Calculated properties

- Li2SrSb2 in P4/nmm: r²SCAN+rVV10 ρ_calc 4.65 g cm⁻³, E_compound − E_competing phases 22 meV/atom, cohesion energy 3.03 eV atom⁻¹, density of states at the Fermi energy 0.26 per eV per atom